Computed values

r²SCAN+rVV10 predicts that a small electron polaron in orthorhombic Ag₂SnTe₂Se (space group Cmc2₁, no. 36) (remark: no self-trapped carrier was found) has a trapping energy of 0.00 eV.
DFT (r2SCAN) predicts that hole self-trapping in tetragonal Ca₂Mg₂GeSi (space group P4mm, no. 99) (remark: no self-trapped carrier was found) has a trapping energy of 0.00 eV.
r²SCAN+rVV10 predicts that a small electron polaron in monoclinic C₁₆H₁₂K₂O₆ (space group P2₁/c, no. 14) (remark: the carrier may be free) has a trapping energy of 0.39 eV, a level below conduction band of 0.92 eV, a distortion energy of 0.53 eV and a hopping barrier of 0.39 eV.
r²SCAN+rVV10 predicts that hole self-trapping in monoclinic AgMg₂InSe₄ (space group Cm, no. 8) (remark: no self-trapped carrier was found) has a trapping energy of 0.00 eV.